Calculated properties

Calculations on N_O near the a-HfO₂/a-InGaZn₄O₇ interface (within non-crystalline InGaZn₄O₇, 0.5 Å from interface no. 1) with TASK (remark: one site in one model; a metastable level in HSE06; the glass itself may hold the carrier; the defect moves or rebonds away from this site; its depth differs with its charge; the same calculation in HSE06 missed its lab check) yield a trap energy ET − EV for the +5/+4 transition, with respect to the a-InGaZn₄O₇ valence band of 0.51 eV and a trap energy ET − EV for the +3/+2 transition, with respect to the a-InGaZn₄O₇ valence band of 1.66 eV.
Calculations on N on O's site near the interface of amorphous Al2O3 on amorphous InGaZn4O7 (2.2 Å into the amorphous InGaZn4O7 from interface 1) with TASK (remark: one site in one model; a metastable level in HSE06; the glass itself may hold the carrier; the same calculation in HSE06 missed its lab check) yield a trap energy ET − EV for the +1/0 transition, with respect to the a-InGaZn₄O₇ valence band of 0.13 eV.